Formula & Space group & System & Method & Mean atomic volume [Å³ per atom] \\
\hline
tetragonal titanium vanadium nitride TiV$_2$N & P4/nmm & - & PET-OMat-S (machine-learned potential) & 11.8 \\
hexagonal intermetallic PtNi$_7$ & P-6m2 & under uniaxial strain of +1% in the [11-20] direction & MEAM (force field) & 11.6 \\
tetragonal intermetallic Ti$_8$Rh & I4/mmm & at 12 GPa & DFT (PBEsol) & 14.6 \\
trigonal zinc tin sulfide ZnSnS & P3m1 & - & DFT (PBEsol) & 20.0 \\